YB12 on InAlAs2(110) / r²SCAN / interfacial energy per unit area (γ_int): 1.84 J m-2
film of Zr2Rh on 6H-SiC(0001) / r²SCAN / interfacial energy per unit area (γ_int): 0.89 J m-2
Pb on SiGe(001) / r²SCAN / interfacial energy per unit area (γ_int): 0.69 J m-2
film of Lu3Si5 on Ge(111) / r²SCAN / interfacial energy per unit area (γ_int): 0.30 J m-2
C49-TiSi2 on Si(111), with segregated Sc / r²SCAN / interfacial energy per unit area (γ_int): 0.88 J m-2
ReSi on Si(001), with segregated Bi / r²SCAN / interfacial energy per unit area (γ_int): 1.67 J m-2
film of MoP on β-Ga2O3(-201) / r²SCAN / interfacial energy per unit area (γ_int): 1.59 J m-2
film of MoSi2 on Si(111), with S segregation / r²SCAN / interfacial energy per unit area (γ_int): 1.44 J m-2
film of Os on GaSb(100) / r²SCAN / interfacial energy per unit area (γ_int): 1.62 J m-2
film of YSi on Si(111), with S segregation / r²SCAN / interfacial energy per unit area (γ_int): 0.19 J m-2
film of IrSn on ZnTe(110) / r²SCAN / interfacial energy per unit area (γ_int): 0.77 J m-2
ErSi on Si(110), with segregated Y / r²SCAN / interfacial energy per unit area (γ_int): 0.44 J m-2
film of Mo3S4 on 4H-SiC(000-1) / r²SCAN / interfacial energy per unit area (γ_int): 1.89 J m-2
film of Mo2N on GaP(110) / r²SCAN / interfacial energy per unit area (γ_int): 1.44 J m-2
V2B3 on CdSe(0001) / r²SCAN / interfacial energy per unit area (γ_int): 1.87 J m-2
film of Pt2Ga3 on In2AsP(110) / r²SCAN / interfacial energy per unit area (γ_int): 0.63 J m-2
film of ZrSi on GaSb(100) / r²SCAN / interfacial energy per unit area (γ_int): 0.97 J m-2
film of Lu3Si5 on Si(111), with Sb segregation / r²SCAN / interfacial energy per unit area (γ_int): 0.50 J m-2
film of Gd3Si5 on AlAs(001) / r²SCAN / interfacial energy per unit area (γ_int): -0.13 J m-2
film of CaSi on InAlP2(001) / r²SCAN / interfacial energy per unit area (γ_int): -0.43 J m-2
film of Sc on InGaP2(001) / r²SCAN / interfacial energy per unit area (γ_int): -3.69 J m-2
film of ScPt on Cd2SeTe(001) / r²SCAN / interfacial energy per unit area (γ_int): 0.13 J m-2
film of Ta2Si on Si(111), with Mg segregation / r²SCAN / interfacial energy per unit area (γ_int): 1.27 J m-2
film of MoSi2 on Si(100), with Zr segregation / r²SCAN / interfacial energy per unit area (γ_int): 1.41 J m-2
CuAl on ZnO(10-10) / r²SCAN / interfacial energy per unit area (γ_int): -3.15 J m-2
film of Cu on ZnO(0001) / r²SCAN / interfacial energy per unit area (γ_int): 1.34 J m-2
ZrNi2Si2 on O-terminated diamond(001) / r²SCAN / interfacial energy per unit area (γ_int): -4.96 J m-2
Pt3Te4 on Si(111) / r²SCAN / interfacial energy per unit area (γ_int): -0.80 J m-2
film of YRh2 on CdTe(001) / r²SCAN / interfacial energy per unit area (γ_int): 0.26 J m-2
ScIr2 on 4H-SiC(000-1) / r²SCAN / interfacial energy per unit area (γ_int): 0.90 J m-2
film of Y3Si5 on Si(110), with Au segregation / r²SCAN / interfacial energy per unit area (γ_int): 0.69 J m-2
film of Au2Bi on GaAs(110) / r²SCAN / interfacial energy per unit area (γ_int): 0.64 J m-2